Calculated properties

According to HSE06, Fe_i in wurtzite gallium(III) nitride (space group P63mc, No. 186) (in its lowest form at each charge) (remark: not checked against measurements) has a hydrostatic strain-induced shift in formation energy for charge state q = +3 at ΔV/V = -1.5%, with E_F at the valence band maximum of 276 meV, a hydrostatic strain-induced shift in formation energy for charge state q = +3 at ΔV/V = +1.5%, with E_F at the valence band maximum of -270 meV, a ΔE_form (-2% biaxial strain, (001) plane, q = +3, E_F at VBM) of 791 meV, a ΔE_form (+2% biaxial strain, (001) plane, q = +3, E_F at VBM) of -328 meV, a ΔE_form (-1% strain, uniaxial stress ∥ [100], q = +3, E_F at VBM, most stable orientation) of 240 meV and a ΔE_form (+1% strain, uniaxial stress ∥ [100], q = +3, E_F at VBM, most stable orientation) of -22 meV.

According to HSE06, a nearest-neighbor H_i–F_i pair in zinc-blende SiGe (an ordered alloy, in its lowest form at each charge) (remark: not checked against measurements) has a formation energy change ΔE_form of the defect in charge state 0 for a -1.5% hydrostatic change in cell volume of 141 meV, a formation energy change ΔE_form of the defect in charge state 0 for a +1.5% hydrostatic change in cell volume of -136 meV, a formation energy shift for q = 0 under -2% in-plane biaxial strain on (001), energetically preferred orientation of 246 meV, a formation energy shift for q = 0 under +2% in-plane biaxial strain on (001), energetically preferred orientation of -231 meV, a strain-induced shift in formation energy for the lowest-energy defect orientation, uniaxial stress along [110], -1% strain, q = 0 of 47 meV and a strain-induced shift in formation energy for the lowest-energy defect orientation, uniaxial stress along [110], +1% strain, q = 0 of -68 meV.

At the HSE06 level, a nearest-neighbor V_Zn–V_O pair in zincite (zinc(II) oxide) (in its lowest form at each charge) (remark: not checked against measurements) shows a formation energy change ΔE_form of the defect in charge state 0 for a -1.5% hydrostatic change in cell volume of 107 meV, a formation energy change ΔE_form of the defect in charge state 0 for a +1.5% hydrostatic change in cell volume of -127 meV, a change in defect formation energy at -2% biaxial strain in the (001) plane for charge state 0 of 126 meV, a change in defect formation energy at +2% biaxial strain in the (001) plane for charge state 0 of -258 meV, a strain-induced shift in formation energy for the lowest-energy defect orientation, uniaxial stress along [100], -1% strain, q = 0 of 23 meV and a strain-induced shift in formation energy for the lowest-energy defect orientation, uniaxial stress along [100], +1% strain, q = 0 of -33 meV.

At the HSE06 level, O on C's site next to interstitial F in 4H-SiC (space group P63mc) (in its lowest form at each charge) (remark: not checked against measurements) shows a formation energy change ΔE_form of the defect in charge state 0 for a -1.5% hydrostatic change in cell volume of 234 meV, a formation energy change ΔE_form of the defect in charge state 0 for a +1.5% hydrostatic change in cell volume of -232 meV, a change in defect formation energy at -2% biaxial strain in the (001) plane for charge state 0 of 415 meV, a change in defect formation energy at +2% biaxial strain in the (001) plane for charge state 0 of -501 meV, a strain-induced shift in formation energy for the lowest-energy defect orientation, uniaxial stress along [100], -1% strain, q = 0 of 12 meV and a strain-induced shift in formation energy for the lowest-energy defect orientation, uniaxial stress along [100], +1% strain, q = 0 of -135 meV.

According to HSE06, a nearest-neighbor B_Si–Al_Si pair in silicon-I (in its lowest form at each charge) has a formation energy change ΔE_form of the defect in charge state 0 for a -1.5% hydrostatic change in cell volume of -102 meV, a formation energy change ΔE_form of the defect in charge state 0 for a +1.5% hydrostatic change in cell volume of 90 meV, a formation energy shift for q = 0 under -2% in-plane biaxial strain on (001), energetically preferred orientation of -274 meV, a strain-induced shift in formation energy for the lowest-energy defect orientation, uniaxial stress along [110], -1% strain, q = 0 of -100 meV and a strain-induced shift in formation energy for the lowest-energy defect orientation, uniaxial stress along [110], +1% strain, q = 0 of 0 meV.

According to PBEsol, Nb_Ti in C54-titanium disilicide (remark: not checked against measurements) has a change in defect formation energy at -1.5% volumetric strain under hydrostatic deformation of 26 meV, a change in defect formation energy at +1.5% volumetric strain under hydrostatic deformation of -23 meV, a strain-induced change in formation energy, (001) biaxial strain of -2% of 67 meV, a strain-induced change in formation energy, (001) biaxial strain of +2% of -49 meV, a change in defect formation energy at -1% strain under uniaxial stress along [100] of 17 meV and a change in defect formation energy at +1% strain under uniaxial stress along [100] of -15 meV.

At the HSE06 level, Sb_N in beta-silicon nitride (in its lowest form at each charge) (remark: not checked against measurements) shows a hydrostatic strain-induced shift in formation energy for charge state q = -2 at ΔV/V = -1.5%, with E_F at the valence band maximum of 326 meV, a hydrostatic strain-induced shift in formation energy for charge state q = -2 at ΔV/V = +1.5%, with E_F at the valence band maximum of -351 meV, a ΔE_form (-2% biaxial strain, (001) plane, q = -2, E_F at VBM) of 236 meV, a ΔE_form (+2% biaxial strain, (001) plane, q = -2, E_F at VBM) of -453 meV, a ΔE_form (-1% strain, uniaxial stress ∥ [100], q = -2, E_F at VBM, most stable orientation) of -76 meV and a ΔE_form (+1% strain, uniaxial stress ∥ [100], q = -2, E_F at VBM, most stable orientation) of -163 meV.

At the HSE06 level, a nearest-neighbor N_O–F_O pair in o-hafnium dioxide (space group Pca21, No. 29) (in its lowest form at each charge) (remark: the supercell may bias an open shell's anisotropy; not checked against measurements) shows a hydrostatic strain-induced shift in formation energy for charge state q = +1 at ΔV/V = -1.5%, with E_F at the valence band maximum of 52 meV, a hydrostatic strain-induced shift in formation energy for charge state q = +1 at ΔV/V = +1.5%, with E_F at the valence band maximum of -56 meV, a ΔE_form (-2% biaxial strain, (001) plane, q = +1, E_F at VBM) of 90 meV, a ΔE_form (+2% biaxial strain, (001) plane, q = +1, E_F at VBM) of -89 meV, a ΔE_f (q = +1, E_F = E_VBM) at -1% strain under uniaxial stress along [100] of 27 meV and a ΔE_f (q = +1, E_F = E_VBM) at +1% strain under uniaxial stress along [100] of -28 meV.

According to HSE06, Hf_Al in wurtzite aluminum nitride (in its lowest form at each charge) (remark: the spin is unsure; not checked against measurements) has a hydrostatic strain-induced shift in formation energy for charge state q = -1 at ΔV/V = -1.5%, with E_F at the valence band maximum of 224 meV, a hydrostatic strain-induced shift in formation energy for charge state q = -1 at ΔV/V = +1.5%, with E_F at the valence band maximum of -221 meV, a ΔE_form (-2% biaxial strain, (001) plane, q = -1, E_F at VBM) of 754 meV, a ΔE_form (+2% biaxial strain, (001) plane, q = -1, E_F at VBM) of -769 meV, a ΔE_form (-1% strain, uniaxial stress ∥ [100], q = -1, E_F at VBM, most stable orientation) of 135 meV and a ΔE_form (+1% strain, uniaxial stress ∥ [100], q = -1, E_F at VBM, most stable orientation) of -140 meV.

According to HSE06, F on O's site next to Li on Ga's site in beta-Ga2O3 (space group C2/m) (in its lowest form at each charge) (remark: not checked against measurements) has a hydrostatic strain-induced shift in formation energy for charge state q = -1 at ΔV/V = -1.5%, with E_F at the valence band maximum of 5 meV, a hydrostatic strain-induced shift in formation energy for charge state q = -1 at ΔV/V = +1.5%, with E_F at the valence band maximum of -14 meV, a ΔE_form (-2% biaxial strain, (001) plane, q = -1, E_F at VBM) of -16 meV, a ΔE_form (+2% biaxial strain, (001) plane, q = -1, E_F at VBM) of -136 meV, a ΔE_f (q = -1, E_F = E_VBM) at -1% strain under uniaxial stress along [100] of -2 meV and a ΔE_f (q = -1, E_F = E_VBM) at +1% strain under uniaxial stress along [100] of -2 meV.

At the HSE06 level, a nearest-neighbor H_i–Si_Y pair in cubic yttrium(III) oxide (space group Ia-3, No. 206) (in its lowest form at each charge) (remark: not checked against measurements) shows a formation energy change ΔE_form of the defect in charge state 0 for a -1.5% hydrostatic change in cell volume of 14 meV, a formation energy change ΔE_form of the defect in charge state 0 for a +1.5% hydrostatic change in cell volume of -28 meV, a formation energy shift for q = 0 under -2% in-plane biaxial strain on (001), energetically preferred orientation of -9 meV, a formation energy shift for q = 0 under +2% in-plane biaxial strain on (001), energetically preferred orientation of -65 meV, a strain-induced shift in formation energy for the lowest-energy defect orientation, uniaxial stress along [110], -1% strain, q = 0 of -25 meV and a strain-induced shift in formation energy for the lowest-energy defect orientation, uniaxial stress along [110], +1% strain, q = 0 of -38 meV.

According to HSE06, a nearest-neighbor H_i–Al_In pair in c-indium sesquioxide (in its lowest form at each charge) (remark: not checked against measurements) has a hydrostatic strain-induced shift in formation energy for charge state q = +1 at ΔV/V = -1.5%, with E_F at the valence band maximum of -133 meV, a hydrostatic strain-induced shift in formation energy for charge state q = +1 at ΔV/V = +1.5%, with E_F at the valence band maximum of 124 meV, a strain-induced change in formation energy of the defect in charge state +1 with the Fermi level at the valence band maximum, most favourable orientation, (001) biaxial strain of -2% of -212 meV, a strain-induced change in formation energy of the defect in charge state +1 with the Fermi level at the valence band maximum, most favourable orientation, (001) biaxial strain of +2% of 157 meV, a ΔE_form (-1% strain, uniaxial stress ∥ [110], q = +1, E_F at VBM, most stable orientation) of -48 meV and a ΔE_form (+1% strain, uniaxial stress ∥ [110], q = +1, E_F at VBM, most stable orientation) of 16 meV.